First-principles data

Calculations on HfTaC2 [#10] (ε_[100] = +2.4%, uniaxial) with DFT-PBE yield a D(E) averaged from about 0.4 eV below to about 0.4 eV above EF of 0.263 states/eV per atom, a strain energy per atom of 9.462 meV per atom and a uniaxial stress (tension positive) of 10.83 GPa.